Computed values

* Si-I, O interstitial defect paired with S at a substitutional site, charge +1, spin 1/2, about C1 symmetry, nucleus: Si with 4 Si at 2.35 to 2.36 Å, 3.64 Å from the atom with the most spin: hybrid DFT (HSE06) (remark: the isotropic part lacks core polarization) Si-29 contact hyperfine constant -36.2 MHz, anisotropic HF interaction constant b for ²⁹Si (defined by A∥ = a + 2b) -2.72 MHz
* Si2N2O (space group Cmc21), C on N's site next to C on N's site, charge +1, spin 1/2, about C1 symmetry, nucleus: Si with 1 O at 1.61 Å, 2 N at 1.72 Å and 1 C at 1.87 Å, 1.87 Å from the atom with the most spin: PBEsol on HSE06 geometries (remark: this charge is never the stable one; the isotropic part lacks core polarization) Si-29 contact hyperfine constant 17.5 MHz, anisotropic HF interaction constant b for ²⁹Si (defined by A∥ = a + 2b) 0.46 MHz
* low quartz (SiO2), Ga dopant on a Si site paired with a C dopant on an O site, charge 0, spin 1/2, about C1 symmetry, nucleus: Si with 3 O at 1.61 to 1.62 Å and 1 C at 1.83 Å, 1.83 Å from the atom with the most spin: PBEsol on HSE06 geometries (remark: the isotropic part lacks core polarization) Si-29 contact hyperfine constant 37.7 MHz, anisotropic HF interaction constant b for ²⁹Si (defined by A∥ = a + 2b) -3.34 MHz
* 4H-SiC (space group P63mc), interstitial Fe, 4H polytype, charge 0, spin 1, about C3v symmetry, nucleus: Si with 4 C at 1.81 to 1.89 Å, 3.86 Å from the atom with the most spin, mean of 3 alike: PBEsol on HSE06 geometries (remark: the isotropic part lacks core polarization) Si-29 contact hyperfine constant -10.9 MHz, anisotropic HF interaction constant b for ²⁹Si (defined by A∥ = a + 2b) -1.33 MHz
* β-Si3N4, Fe dopant on a Si site, charge -1, spin 5/2, about Cs symmetry, nucleus: Si with 4 N at 1.68 to 1.74 Å, 3.07 Å from the atom with the most spin: r2SCAN on HSE06 geometries (remark: the isotropic part lacks core polarization) Si-29 contact hyperfine constant -1.43 MHz, anisotropic HF interaction constant b for ²⁹Si (defined by A∥ = a + 2b) -0.49 MHz